| Crystal | Space group | Theory | Remark | Formation energy [eV per atom] | experiment |
|---|---|---|---|---|---|
| beta-CuGaO₂ | - | r2SCAN | - | -1.3 | - |
| Ga₂MgN₄Pb | I4̄2m, no. 121 | PET-OMAD-S (machine-learned potential) | - | -0.2 | - |
| BaCa₂I₆ | R3̄m, no. 166 | r2SCAN+rVV10 | - | -2.1 | - |
| O₂SSc₂ | P3̄m1, no. 164 | MACE-MPA-0 (machine-learned potential) | - | -3.1 | O2SSc2 (hexagonal, P63/mmc): formation enthalpy = -1828 kJ/mol (298 K) |
| O₅Ta₂ | C2/m, no. 12 | r2SCAN | doubtful: a label or description may not fit the structure that was computed | -2.9 | O5Ta2 (β): formation enthalpy = -489 kcal/mol (powder, 298.15 K, combustion bomb calorimetry) |
| Ba₃O₇Sc₂ | I4/mmm, no. 139 | optPBE-vdW | - | -3.1 | - |
| Cu₄GaLa₂SnZn₂ | C222, no. 21 | r2SCAN | - | -0.4 | - |
| N₂Pt | Pa3̄, no. 205 | MACE-MPA-0 (machine-learned potential) | - | 0.4 | - |
| At₈CdMg₃ | I4̄2m, no. 121 | LDA | - | -0.8 | - |
| RaPbSeO6 | P312 | r2SCAN | - | -1.3 | - |
| ZrTi3Sb2P2 | P3m1 | PBEsol | - | -1.0 | - |
| GeS₂Se₄Sn₂ | P3m1, no. 156 | r2SCAN+rVV10 | - | -0.4 | - |
| Al₂C₂HfSc₃ | P3m1, no. 156 | SevenNet-l3i5 (machine-learned potential) | - | -0.6 | - |
| GeMg₄Pd₂Sn | P6̄m2, no. 187 | optB88-vdW | doubtful: it includes the strain energy of another functional's geometry | -0.4 | - |
| AlB₂GaP₄ | Amm2, no. 38 | rSCAN | doubtful: it includes the strain energy of another functional's geometry | -0.3 | - |
| Al₈Ni₃Pt | Pm3̄m, no. 221 | HSE06 | - | -0.6 | - |